Simulation summary

dangling bond of O3≡Ge• type near the Ge(001)/GeO₂ interface, 3.7 Å into the amorphous GeO2 from interface 2, total charge 0, reaction: Ge-H + NH3 → Ge-NH2 + H2
functional: RPBE
remark: one path at one site in one model; the bonds that change differ from those named; more than one step, with one saddle converged; not checked against measurements
forward energy barrier: 1.48 eV

O vacancy near the SiO₂/Si₀.₇₅Ge₀.₂₅(001) interface, with Si₀.₇₅Ge₀.₂₅ strained to Si, 2.0 Å into the amorphous SiO2 from interface 1, total charge +1, reaction: among the atoms of Si-H-Si, a step that breaks Si-H and forms Si-Si and O-H
functional: r2SCAN
remark: one path at one site in one model; a more direct path may be much lower; not checked against measurements
forward energy barrier: 2.71 eV

O vacancy near the Al₂O₃/cation-terminated In₀.₅Ga₀.₅As(001) interface, 2.0 Å into the amorphous Al2O3 from interface 1, the upper cation-terminated (001) face of In0.5Ga0.5As against Al2O3, total charge +2, reaction: H in the O vacancy + H on a nearby anion → the vacancy + H2
functional: HSE06
remark: one path at one site in one model; not checked against measurements
forward energy barrier: 1.59 eV
back-reaction barrier, E_b,rev: 0.95 eV
ΔE = E_final − E_initial: 0.65 eV

a regular N atom near the interface of Si3N4 on Si(001), 2.0 Å into the amorphous Si3N4 from interface 2, total charge +1, reaction: H in a bond of the channel → H on the interface's N
functional: HSE06
remark: one path at one site in one model; not checked against measurements
forward energy barrier: 2.08 eV
back-reaction barrier, E_b,rev: 1.89 eV
ΔE = E_final − E_initial: 0.19 eV